Compound, Case, Theory, Remark, Result
hydroxylated m-HfO2(001) at a bridging OH coverage of 7.6 nm⁻², "Cl atom (in Cl5Si2; bonded to Si; Cl-Si 2.04 Å; one of 2 alike) of the adsorbed product of the step O-H* + Si2Cl6 → O-Si(SiCl3)Cl2* + HCl (SiCl3 = trichlorosilyl), coverage 0.95 per nm²", r2SCAN ΔSCF on r2SCAN+rVV10 geometries, "its lab check passed, but had no case like this; the product may have lower forms", "EB(Cl 2p3/2) (adsorbate-free surface E_vac = 0, calibrated to one experimental line) 204.59 eV"
CH3NCH2 on the Al-terminated (10-11) surface of Ni2Al3, -, r2SCAN+rVV10//rev-vdW-DF2, the same calculation in rev-vdW-DF2 missed its lab check on binding energies, "adsorption Gibbs free energy ΔG_ads(T, p) at T = 200 °C and p = 10 Pa, harmonic approximation -1.31 eV; adsorption Gibbs free energy ΔG_ads(T, p) at T = 300 °C and p = 10 Pa, harmonic approximation -1.03 eV; adsorption Gibbs free energy ΔG_ads(T, p) at T = 400 °C and p = 10 Pa, harmonic approximation -0.76 eV"